Calculated properties

According to r²SCAN, rhombohedral NiPd$_2$Sn$_4$ (space group R$\bar{3}$m) has a width of hyperbolic range of 0.00 eV and a mean interband ε2 from 800 to 2500 nm of 30.
According to r²SCAN, monoclinic Mg$_2$Ag$_3$Ga$_2$ (space group C2/m) has a width of hyperbolic range of 0.00 eV and a mean interband ε2 from 800 to 2500 nm of 31.
At the r²SCAN level, orthorhombic BaPt$_2$Ge (space group Pnma) shows a width of hyperbolic range of 0.00 eV and a mean interband ε2 from 800 to 2500 nm of 28.
According to r²SCAN, orthorhombic ScNb$_5$ (space group Cmmm) has a width of hyperbolic range of 0.00 eV and a mean interband ε2 from 800 to 2500 nm of 54.
At the r²SCAN level, tetragonal LaPd$_2$Ge$_3$ (space group I4/mmm) shows a width of hyperbolic range of 0.00 eV and a mean interband ε2 from 800 to 2500 nm of 35.
At the r²SCAN level, orthorhombic SrZn$_3$ (space group Cmcm) shows a width of hyperbolic range of 0.00 eV and a mean interband ε2 from 800 to 2500 nm of 31.
At the r²SCAN level, Mg8Pt2Cu (space group C2/m) shows a width of hyperbolic range of 0.00 eV and a mean interband ε2 from 800 to 2500 nm of 42.
According to r²SCAN, monoclinic AgCu$_2$TeSe (space group P2$_1$/m) has a width of hyperbolic range of 0.16 eV and a mean interband ε2 from 800 to 2500 nm of 9.4.